First-principles data

Task: estimate the r2SCAN-D4/SMD//B3LYP-D4 result for the rupture of the Si–N linkage of Si(NHSiH$_{3}$)$_{2}$F–NHSiH$_{3}$ (a molecular model of silicon nitride) on reaction with the F⁻ ion in water (microsolvated by 3 extra waters, 1 mol/L etchant, associative route) (remark: this method missed its lab check; ωB97M-V's Si-N barriers are far below those from measured etch rates).
Answer: Gibbs energy barrier at 25 °C (largest rise from the reactants or any minimum reached first) 72.7 kJ/mol and log10 of the Eyring rate per bond in s⁻¹ (25 °C, 1 mol/L of etchant) 0.1

Q: What does ωB97M-V/C-PCM//B3LYP-D4 give for the aqueous cleavage of the Si-O bond of SiF3-OSi(NH2)3 (a cluster model of silicon oxynitride) by water (helped by H3PO4) (3 further explicit waters, etchant at 1 mol/L, an alternative to the lowest path found, associative path) (remark: this method missed its lab check; rough, as a constrained structure stands in for a saddle)?
A: The Gibbs energy barrier at 25 °C (largest rise from the reactants or any minimum reached first) is 43.7 kJ/mol.

Task: estimate the ωB97M-V/C-PCM//B3LYP-D4 result for the aqueous cleavage of the Si-Br bond of Si(SiH3)3-Br (a cluster model of silicon after a halogen's etch) by water (helped by HF) (3 further explicit waters, etchant at 1 mol/L, associative path) (remark: this method missed its lab check; rough, as its top isn't a saddle).
Answer: Gibbs energy barrier at 25 °C (largest rise from the reactants or any minimum reached first, even off the path) 45.6 kJ/mol and log10 of the Eyring rate per bond in s⁻¹ (25 °C, 1 mol/L of etchant) 4.8

Task: estimate the ωB97M-V/C-PCM//B3LYP-D4 result for Si–Si bond cleavage in the silicon cluster model SiH$_{2}$(SiH$_{3}$)-SiH$_{3}$ by HF and H$_{3}$O⁺ in aqueous solution (reactants plus 3 explicit H2O, preformed etchant complex conc. 1 M, direct non-adduct route) (remark: this method missed its lab check).
Answer: Gibbs energy barrier at 25 °C (largest rise from the reactants or any minimum reached first) 159.1 kJ/mol and log10 of the Eyring rate per bond in s⁻¹ (25 °C, 1 mol/L of preassociated etchant) -15.1

Q: What does PBE0-D3(BJ)/SMD//B3LYP-D4 give for the aqueous cleavage of the Si-N bond of Si(NH2)3-NHSiH3 (a cluster model of silicon nitride) by water (helped by H2PO4⁻) (3 further explicit waters, etchant at 1 mol/L, an alternative to the lowest path found, associative path) (remark: this method missed its lab check; ωB97M-V's Si-N barriers are far below those from measured etch rates)?
A: The Gibbs energy barrier at 25 °C (largest rise from the reactants or any minimum reached first) is 40.9 kJ/mol.

Q: What does ωB97M-V/SMD//B3LYP-D4 give for the aqueous oxidation of the Si-Si bond of SiH2-Si on an edge of a ten-atom cage cut from silicon and capped with H, as on a (100) face (a cluster model of silicon) by H2O2 (3 further explicit waters, etchant at 1 mol/L, multistep oxidation) (remark: this method missed its lab check; a lower path may exist)?
A: The Gibbs energy barrier at 25 °C (largest rise from the reactants or any minimum reached first) is 129.2 kJ/mol, the log10 of the Eyring rate per bond in s⁻¹ (25 °C, 1 mol/L of etchant) is -9.8 and the log10 of the second-order Eyring rate constant per bond in L mol⁻¹ s⁻¹ (25 °C, dilute limit) is -9.8.

Task: estimate the ωB97M-V/SMD//B3LYP-D4 result for the aqueous cleavage of the Ga-Sb bond of Ga(OH)2(H2O)-SbH2 (a cluster model of GaSb) by HF (3 further explicit waters, etchant at 1 mol/L, a path on which the metal first binds the new group) (remark: this method missed its lab check; the metal has fewer neighbors than in many solids, so may react far more easily than its film; the metal may hold too few waters; ωB97M-V's barriers on metals are below measured ones).
Answer: Gibbs energy barrier at 25 °C (largest rise from the reactants or any minimum reached first) 108.8 kJ/mol and log10 of the Eyring rate per bond in s⁻¹ (25 °C, 1 mol/L of etchant) -6.3

Task: estimate the PBE0-D3(BJ)/SMD//B3LYP-D4 result for acid hydrolysis of the Si–O bond in the SiO$_{2}$ cluster model Si(OSiH$_{3}$)(OH)F-OSiH$_{3}$ by aqueous H$_{3}$O⁺ (microsolvated by 3 extra waters, 1 mol/L etchant, associative route) (remark: this method missed its lab check; probably too high, as the hydronium must stay beside the bond).
Answer: Gibbs energy barrier at 25 °C (largest rise from the reactants or any minimum reached first) 81.1 kJ/mol and log10 of the Eyring rate per bond in s⁻¹ (25 °C, 1 mol/L of etchant) -1.4

Task: estimate the PBE0-D3(BJ)/SMD//B3LYP-D4 result for the F⁻-assisted Si–O hydrolysis step in the aqueous etching of SiO$_{2}$ (modeled by the Si(OH)$_{2}$F-OSiH$_{3}$ cluster) (microsolvated by 3 extra waters, 1 mol/L etchant, associative route) (remark: this method missed its lab check).
Answer: Gibbs energy barrier at 25 °C (largest rise from the reactants or any minimum reached first) 48.5 kJ/mol and log10 of the Eyring rate per bond in s⁻¹ (25 °C, 1 mol/L of etchant) 4.3

Task: estimate the ωB97M-V/SMD//B3LYP-D4 result for HF-induced Si–Si bond breaking in water at a Si(OH)$_{2}$-Si edge position of the H-passivated Si10 cage mimicking Si(100) (microsolvated by 3 extra waters, 1 mol/L etchant, associative route) (remark: this method missed its lab check; the vibrations don't confirm a saddle).
Answer: Gibbs energy barrier at 25 °C (largest rise from the reactants or any minimum reached first) 57.5 kJ/mol, log10 of the Eyring rate per bond in s⁻¹ (25 °C, 1 mol/L of etchant) 2.7 and log10 of the second-order Eyring rate constant per bond in L mol⁻¹ s⁻¹ (25 °C, dilute limit) 2.7

Task: estimate the ωB97M-V/C-PCM//B3LYP-D4 result for Si–N bond scission by NH$_{4}$⁺/HF$_{2}$⁻ in water for the Si(OH)$_{3}$-N(SiH$_{3}$)$_{2}$ cluster model of silicon nitride (associative mechanism, not the lowest pathway located, 3 additional explicit waters, preformed etchant complex at 1 mol/L) (remark: this method missed its lab check; ωB97M-V's Si-N barriers are far below those from measured etch rates).
Answer: Gibbs energy barrier at 25 °C (largest rise from the reactants or any minimum reached first) 71.5 kJ/mol

Task: estimate the LC-ωPBE-D3(BJ)/SMD//B3LYP-D4 result for aqueous-phase HF$_{2}$⁻ attack cleaving the Ge–N linkage of the Ge(OH)$_{3}$-NH$_{2}$ cluster representing an oxidized germanium nitride surface (3 additional explicit water molecules, 1 M etchant, associative pathway, not the lowest path found) (remark: this method missed its lab check).
Answer: Gibbs energy barrier at 25 °C (largest rise from the reactants or any minimum reached first) 35.3 kJ/mol

Task: estimate the PBE0-D3(BJ)/SMD//B3LYP-D4 result for the cleavage of the Ge–Te bond by H$_{3}$PO$_{4}$ in water for the GeH$_{2}$(OH)-TeGeH$_{3}$ cluster model of GeTe (explicit solvation by 3 extra waters, 1 molar etchant, direct channel, not via an adduct) (remark: this method missed its lab check; the vibrations don't confirm a saddle).
Answer: Gibbs energy barrier at 25 °C (largest rise from the reactants or any minimum reached first) 70.9 kJ/mol and log10 of the Eyring rate per bond in s⁻¹ (25 °C, 1 mol/L of etchant) 0.4

Q: What does r2SCAN-D4/SMD//B3LYP-D4 give for the aqueous cleavage of the Nb-N bond of NbO(OH)2-NHNbO(OH)2 (a cluster model of the oxidised surface of a nitride of Nb) by H3PO4 (3 further explicit waters, etchant at 1 mol/L, an alternative to the lowest path found, a path on which the metal first binds the new group) (remark: this method missed its lab check; the metal has fewer neighbors than in many solids, so may react far more easily than its film; the metal may hold too few waters; ωB97M-V's barriers on metals are below measured ones; forms with a further bridge, which can be much lower, were left out)?
A: The Gibbs energy barrier at 25 °C (largest rise from the reactants or any minimum reached first) is 36.6 kJ/mol.

Q: What does r2SCAN-D4/SMD//B3LYP-D4 give for the reaction GeH$_{2}$(SiH$_{3}$)-SiH$_{3}$ + HO$_{2}$⁻ (aq, Ge-Si cleavage, anion O-O bond kept, SiGe cluster model) (explicit solvation by 3 extra waters, 1 molar etchant, direct channel, not via an adduct) (remark: this method missed its lab check; rough, as its top isn't a saddle; ωB97M-V's barriers for Ge and SiGe are far above those from measured etch rates)?
A: The Gibbs energy barrier at 25 °C (largest rise from the reactants or any minimum reached first) is 124.1 kJ/mol and the log10 of the Eyring rate per bond in s⁻¹ (25 °C, 1 mol/L of etchant) is -9.0.

Task: estimate the r2SCAN-D4/SMD//B3LYP-D4 result for the H$_{3}$O⁺-promoted hydrolysis of the Si–N bond of the Si3N4 model cluster Si(NHSiH$_{3}$)$_{2}$(OH)-NHSiH$_{3}$ in water (microsolvated by 3 extra waters, 1 mol/L etchant, associative route) (remark: this method missed its lab check; ωB97M-V's Si-N barriers are far below those from measured etch rates).
Answer: Gibbs energy barrier at 25 °C (largest rise from the reactants or any minimum reached first) 52.3 kJ/mol and log10 of the Eyring rate per bond in s⁻¹ (25 °C, 1 mol/L of etchant) 3.6